{"compound": "hexagonal Ta-Zn compound TaZn₂", "space_group": "P6₃/mmc", "system": "(0001) biaxial strain, ε = -1%", "observed": "unstrained TaZn2 (MgZn2 type (C14), P63/mmc): a = 5.07, c = 8.21 Å", "method": "PBE", "lattice parameter a [Å]": 5.010, "unit cell dimension c [Å]": 8.161, "mass density [g/cm³]": 11.67, "average nearest-neighbour interatomic distance [Å]": 2.603, "minimum first-shell distance around Ta [Å]": 2.913, "longest Ta–X distance (X = first-shell neighbor) [Å]": 3.097}